First-principles data

Formula; Symmetry; Theory; Result
SrCu2(TeO3)2Cl2; P21; r²SCAN; "electron mass (at 8° from the normal to the bc plane) 2.6 m_e; electron mass (along b) 6.6 m_e; electron mass (at 8° from c) 9.0 m_e"
MgMnSe2; P-4m2; r2SCAN+rVV10; "electron mass (in the ab plane) 0.70 m_e; electron mass (along c) 1.0 m_e"
MnPdO4; P21/c; r2SCAN+U; "electron mass (along b) 0.78 m_e; electron mass (at 5° from [10−1]) 0.82 m_e; electron mass (at 5° from [101]) 1.8 m_e"
Bi2CuPtO6; P21/c; r²SCAN; "electron mass (along b) 2.0 m_e; electron mass (along a) 2.0 m_e"
MgS; Pmmn; r²SCAN; "electron mass (along b) 0.30 m_e; electron mass (along a) 0.32 m_e; electron mass (along c) 0.33 m_e"
CaFeB14; Imma; r²SCAN; "electron mass (along b) 0.34 m_e; electron mass (along c) 0.47 m_e; electron mass (along a) 0.76 m_e"
Ag2SnGeS4; Pmn21; r²SCAN; "electron mass (along c) 0.55 m_e; electron mass (along a) 0.62 m_e; electron mass (along b) 1.8 m_e"
K2VO2(PO4); P21/c; r²SCAN; electron mass (at 10° from c) 29 m_e